- Hf2Mn2N (Cmmm), on the lattice of Hf2Ti2N: GGA-PBEsol N(E) within ~0.2 eV of E_F 0.818 states/eV per atom, spin polarization P close to the Fermi level -21.33 %, polycrystalline shear modulus in the Voigt-Reuss-Hill approximation 60.41 GPa, Young's modulus E in the Hill approximation 132.8 GPa, maximum local spin moment 2.680 μB, Poisson's ratio (Voigt–Reuss–Hill average) 0.099
- Sr2DyBiO6 (Fm-3m), at 4 GPa: GGA-PBEsol N(E) within ~0.2 eV of E_F 0.357 states/eV per atom, spin polarization P close to the Fermi level -98.39 %, maximum local spin moment 4.894 μB
- Fe2Pt (P-3m1), at 10 GPa: PBEsol+SOC N(E) within ~0.2 eV of E_F 1.186 states/eV per atom, maximum local spin moment 2.728 μB, largest magnitude of the atomic orbital moment μ_L 0.096 μB
- YSc2InN (P4/mmm), +3% biaxial strain in the (100) plane: r2SCAN meta-GGA N(E) within ~0.2 eV of E_F 0.532 states/eV per atom, strain-induced change in total energy 21.68 meV per atom, mean in-plane stress σ_∥ (positive = tensile) 5.717 GPa
- Sc2Rh4ZnAl (R-3m): GGA-PBEsol N(E) within ~0.2 eV of E_F 0.334 states/eV per atom, polycrystalline shear modulus in the Voigt-Reuss-Hill approximation 78.14 GPa, Young's modulus E in the Hill approximation 204.3 GPa, second-order elastic constant C11 283.1 GPa, second-order elastic constant C12 127.1 GPa, second-order elastic constant C13 120.2 GPa
- Sn2Hg2Se3Te (R3m): OFR2 N(E) within ~0.2 eV of E_F 0.201 states/eV per atom
- 1T-palladium diselenide, +1.2% shear strain between [0001] and [1-100]: GGA-PBEsol N(E) within ~0.2 eV of E_F 0.407 states/eV per atom, ⟨v_F⟩ 5.707 10⁵ m/s, strain-induced change in total energy 0.157 meV per atom, shear component of the stress tensor 0.262 GPa
- CaCoIn2 (Cmcm), on the lattice of CaIrIn2: GGA-PBEsol N(E) within ~0.2 eV of E_F 0.798 states/eV per atom
- palladium(II) selenide (PdSe) (Fm-3m): r2SCAN meta-GGA N(E) within ~0.2 eV of E_F 0.546 states/eV per atom, ⟨v_F⟩ 9.699 10⁵ m/s
- MnFeNi4 (Pmmm): r2SCAN meta-GGA N(E) within ~0.2 eV of E_F 0.769 states/eV per atom, spin polarization P close to the Fermi level -53.54 %, maximum local spin moment 3.393 μB
- MoNi7 (P-6m2), -1% biaxial strain in the (0001) plane: MVS N(E) within ~0.2 eV of E_F 1.068 states/eV per atom
- TiAl2 (Cmmm), at 6 GPa: r²SCAN-L N(E) within ~0.2 eV of E_F 0.412 states/eV per atom
- TiMo5NiPt (Pmm2): r²SCAN+rVV10 N(E) within ~0.2 eV of E_F 1.077 states/eV per atom
- Bi3Se4 (R-3m): DFT-LDA N(E) within ~0.2 eV of E_F 0.411 states/eV per atom
- Ag4In3 (I4mm): BEEF-vdW (remark: doubtful) N(E) within ~0.2 eV of E_F 0.372 states/eV per atom
- HfTi5Sn4 (P4/m), +1.5% biaxial strain in the (001) plane: HSE06 hybrid DFT N(E) within ~0.2 eV of E_F 0.584 states/eV per atom
- Pt2NiCo3 (C2/m): GGA-PBEsol N(E) within ~0.2 eV of E_F 1.068 states/eV per atom, spin polarization P close to the Fermi level -67.01 %, polycrystalline shear modulus in the Voigt-Reuss-Hill approximation 117.9 GPa, Young's modulus E in the Hill approximation 305.4 GPa, maximum local spin moment 1.847 μB, Poisson's ratio (Voigt–Reuss–Hill average) 0.295
- Nb3Co (P4/mmm): v2-sregTM N(E) within ~0.2 eV of E_F 0.763 states/eV per atom, ⟨v_F⟩ 4.575 10⁵ m/s, spin polarization P close to the Fermi level 24.80 %, maximum local spin moment 1.340 μB
- Ta4Pd (I4/m), at 7.5 GPa: GGA-PBEsol N(E) within ~0.2 eV of E_F 0.862 states/eV per atom
- Mg2Be2ZnTe5 (R3m), at 1 GPa: GGA-PBEsol N(E) within ~0.2 eV of E_F 0.248 states/eV per atom
- AlYAg2 (Fm-3m): WC N(E) within ~0.2 eV of E_F 0.371 states/eV per atom, ⟨v_F⟩ 6.886 10⁵ m/s
- MgRuCuZn (Pmmm), +3.6% biaxial strain in the (001) plane: DFT-LDA N(E) within ~0.2 eV of E_F 0.525 states/eV per atom, ⟨v_F⟩ 3.733 10⁵ m/s, strain-induced change in total energy 25.39 meV per atom, mean in-plane stress σ_∥ (positive = tensile) 7.961 GPa
- americium dioxide (AmO2) (P42/mnm): WC (remark: doubtful) N(E) within ~0.2 eV of E_F 0.731 states/eV per atom, spin polarization P close to the Fermi level 100 %
- CuSbAs2 (I-42d), +1.5% biaxial strain in the (001) plane: r2SCAN meta-GGA N(E) within ~0.2 eV of E_F 0.101 states/eV per atom, strain-induced change in total energy 2.972 meV per atom, mean in-plane stress σ_∥ (positive = tensile) 1.330 GPa
- Sc3ZnO (Cmcm): DFT-LDA N(E) within ~0.2 eV of E_F 0.625 states/eV per atom
- CoNiAg2 (P-6m2): r²SCAN+rVV10 N(E) within ~0.2 eV of E_F 0.742 states/eV per atom, spin polarization P close to the Fermi level -59.97 %, maximum local spin moment 1.999 μB
- Au4In2Sn (R-3m): rMS-RPBEl N(E) within ~0.2 eV of E_F 0.308 states/eV per atom
- Zr2PdSi2 (Immm), at 4.5 GPa: r²SCAN+rVV10 N(E) within ~0.2 eV of E_F 0.550 states/eV per atom
- NiCuIn (Imma), at 4.5 GPa: AM05 N(E) within ~0.2 eV of E_F 0.501 states/eV per atom
- NbWRuNi5 (Pmm2), -1% biaxial strain in the (001) plane: r2SCAN meta-GGA N(E) within ~0.2 eV of E_F 1.198 states/eV per atom, strain-induced change in total energy 2.347 meV per atom, mean in-plane stress σ_∥ (positive = tensile) -2.949 GPa
- Fe5SbAs3 (Imm2), +6.75% shear strain between [001] and [100]: GGA-PBEsol N(E) within ~0.2 eV of E_F 0.812 states/eV per atom, spin polarization P close to the Fermi level -23.15 %, maximum local spin moment 1.919 μB, strain-induced change in total energy 14.34 meV per atom, shear component of the stress tensor 4.990 GPa
- Ti4IrNi3 (R-3m), +0.8% biaxial strain in the (0001) plane: HSE03 N(E) within ~0.2 eV of E_F 0.935 states/eV per atom, strain-induced change in total energy 1.142 meV per atom, mean in-plane stress σ_∥ (positive = tensile) 1.642 GPa